Computed values

HSE06 gives ordered Ge0.5Si0.5C (P-4m2, tetragonal) (+1% biaxial strain in the (001) plane) a theoretical direct gap Eg,dir of 2.612 eV. r2SCAN gives ordered Cs0.75Rb0.25PbI3 (Pm, monoclinic) an effective mass of electrons of 0.56 m₀. rev-vdW-DF2 predicts that Ti4WZn3 (P4/mmm) (remark: doubtful: it includes the strain energy of another functional's geometry) has an E_f of -0.17 eV atom⁻¹. HSE06+D3 gives tin(IV) bromide (P-43m, cubic) a theoretical direct gap Eg,dir of 3.718 eV. MACE-MPA-0+D3(BJ) (machine-learned potential) predicts that SrScAgS3 (Cmcm, orthorhombic) has a lowest zone-center optical phonon frequency (negative if imaginary) of 49.62 1/cm. PET-OMat-S (machine-learned potential) predicts that Nb3MoRu2 (Cmmm) has a Voigt–Reuss–Hill shear modulus of 83.33 GPa, a Hill-averaged Young's modulus of 222.3 GPa, a Voigt-Reuss-Hill Poisson ratio ν_VRH of 0.334, a polycrystalline P-wave velocity of 5.851 km s⁻¹, a transverse elastic wave velocity in the polycrystal of 2.921 km s⁻¹ and a θD from the mean sound velocity of 384.4 K. PBEsol+D3(BJ) gives ordered Al0.25In0.75Te (Pm-3m, cubic) a volume per atom of 26.9 Å³ per atom. PET-MAD-S 1.6 (machine-learned potential) predicts that B19 TiPd (+2.4% biaxial strain in the (100) plane) has a lowest zone-center optical phonon frequency (negative if imaginary) of 73.68 1/cm. HISS predicts that hexagonal close-packed aluminum (-0.8% uniaxial strain along [0001]) (remark: without LO-TO splitting) has a maximum zone-center phonon frequency (no LO-TO splitting) of 325 1/cm. HSE06 predicts that BSiAsN4 (R3, rhombohedral) (on the lattice of BSiPN4) has a theoretical direct gap Eg,dir of 6.277 eV. r2SCAN gives BaPb2SnTe4 (P2/m, monoclinic) (remark: without LO-TO splitting) a maximum zone-center phonon frequency (no LO-TO splitting) of 116 1/cm. PBEsol predicts that Ti2NbAu (P4/mmm, tetragonal) (on the lattice of Zr2NbAu) has a lowest zone-center optical phonon frequency (negative if imaginary) of 79.09 1/cm. LDA predicts that Bi2STeI2 (P3m1, trigonal) has an elastic modulus C13 of 14.53 GPa, an elastic modulus C33 of 30.97 GPa, an elastic modulus C44 of 10.61 GPa and a Voigt-Reuss-Hill Poisson ratio ν_VRH of 0.283. MACE-MPA-0 (machine-learned potential) predicts that CaCdOSe (P6_3mc, hexagonal) has a lowest zone-center optical phonon frequency (negative if imaginary) of 44.03 1/cm. r2SCAN predicts that Al6PSb5 (P3m1, trigonal) (remark: doubtful: two programs disagree under PBEsol) has a cell parameter along the c axis of 21.16 Å. M08-HX gives MnSc2S2Se2 (P1, triclinic) a theoretical band-gap energy of 4.99 eV. PET-OMat-S+D3(BJ) (machine-learned potential) predicts that Cs2Li4Br5Cl (I-42m, tetragonal) has a lowest zone-center optical phonon frequency (negative if imaginary) of 49.66 1/cm. PBEsol predicts that KGeO6I (P312, trigonal) (+1.2% uniaxial strain along [1-100]) has a theoretical band-gap energy of 2.63 eV. r2SCAN gives CuGa3As2Se2 (P-4m2) (on the lattice of CuAl3As2Se2) an average nearest-neighbour interatomic distance of 2.424 Å and an avg. NN distance at the Ga site (4 neighbors) of 2.446 Å. M06 gives ordered Mg0.75Cd0.25O (Pmmm, orthorhombic) a theoretical direct gap Eg,dir of 5.210 eV. TASK gives Cd2Si2P3Sb (C2) an effective mass of electrons of 0.29 m₀. PBEsol+D3 gives MgAl2Te4 (R-3m, rhombohedral) a theoretical direct gap Eg,dir of 0.657 eV. MS0 gives Ba3OS2 (P-3m1, trigonal) an E_f of -2.40 eV atom⁻¹. rVV10 predicts that ZrGaAl2 (I4/mmm, tetragonal) (at 20 GPa) (remark: without LO-TO splitting) has a maximum zone-center phonon frequency (no LO-TO splitting) of 367 1/cm.